DFT results

At the rev-vdW-DF2 level, the Ir_3 cluster on α-cristobalite SiO2(101) (2.4 OSiMe3/nm², 2.4 OH/nm²) (no reaction with the surface) (remark: the same calculation in r2SCAN+rVV10 missed its lab check; may include a change of the surface itself; an atom lies within the surface; rests on an intact structure that is metastable against reacting with the surface) shows an energy of the heaped or upright form less the flat-lying form of 0.21 eV.
According to RPBE on rescaled rev-vdW-DF2 geometries, subsurface interstitial O under the Si-terminated tetragonal WSi2(112) surface (the most weakly bound atom of an adsorbed layer of 9.7 O atoms/nm² (8 per cell), with the others left on the surface, most stable site up to 2.15 Å deep) (remark: the same calculation in rev-vdW-DF2 missed its lab check on pure metals; the layer reconstructs the surface, and other reconstructions may be lower; metastable, as a structure with another adatom moved lies lower) has an energy difference ΔE with respect to O at the surface adsorption site of 1.86 eV.